- 4H-SiC, As(Si)–O(i), 4H polytype, charge 0, spin 1/2, on the quasi-cubic site of Si, about C1 symmetry, nucleus: C with 4 Si at 1.89 Å, 3.51 Å from the atom with the most spin: HSE06 hybrid DFT (remark: this charge is never the stable one; probably depends on the cell's size) ¹³C isotropic hyperfine parameter a_iso 33.4 MHz, b(¹³C) (where A∥ = a + 2b) -0.05 MHz, local spin population from Voronoi analysis 0.006 electrons, l = 0 projected spin population in the atom's PAW sphere 0.004 electrons